DFT results

We ran r2SCAN-D4/SMD//B3LYP-D4 with 12 explicit outer waters on the aqueous complexation reaction [Cr(H2O)6]³⁺ + C6H4N3⁻ = [Cr(C6H5N3)(OH)(H2O)4]²⁺ + H2O (ligand, in any protonation state: benzotriazole) (remark: the same calculation in ωB97M-V/SMD missed its lab check; the method's mean absolute error on like measurements is 1.9 log units) and found that its log10 of the stability constant at 25 °C is 5.4.
When the displacement of H2O from [Sc(H2O)7]³⁺ by NH2OH to form [Sc(NH2OH)(H2O)6]³⁺ in aqueous solution (ligand, in any protonation state: hydroxylamine) is calculated with ωB97M-V/SMD//B3LYP-D4 with 12 explicit outer waters (remark: this method missed its lab check; the method's mean absolute error on like measurements is 1.8 log units; a structure keeps a stray imaginary mode), the log10 of the stability constant at 25 °C is 5.6 and the standard reaction free energy ΔG° at 25 °C is -32.0 kJ/mol.